1. β-silicon nitride, defect pair of magnesium replacing silicon and phosphorus replacing silicon, charge +1, spin 1, about C1 symmetry, nucleus: Si with 4 N at 1.71 to 1.74 Å, 4.57 Å from the atom with the most spin: hybrid DFT (HSE06) (remark: the isotropic part lacks core polarization) isotropic part of the ²⁹Si hyperfine tensor 12.2 MHz, anisotropic part b of the silicon-29 hyperfine interaction (where A∥ = a + 2b) 0.22 MHz
2. diamond cubic silicon [Fd-3m], defect pair of a substitutional indium dopant and a substitutional tellurium dopant, charge 0, spin 1/2, about C3v symmetry, nucleus: Si with 4 Si at 2.35 to 2.36 Å, 3.63 Å from the atom with the most spin, mean of 6 alike: r²SCAN on HSE06 geometries (remark: the cell is far too small for this state; the isotropic part lacks core polarization) isotropic part of the ²⁹Si hyperfine tensor -11.1 MHz, anisotropic part b of the silicon-29 hyperfine interaction (where A∥ = a + 2b) -0.58 MHz